Simulation summary

1. a single Ni adatom on Cu(111) under 1.5% of biaxial tension: r²SCAN+rVV10 nearest-neighbor Cu distance at the lowest-energy site 2.33 Å, height above the topmost atom of the clean surface at the most stable adsorption site 1.78 Å, Bader charge at the preferred adsorption site 0.09 e, magnitude of the adatom's Hirshfeld magnetic moment (spin only) at the lowest-energy site 1.08 μB, ΔE_hcp-fcc 0.013 eV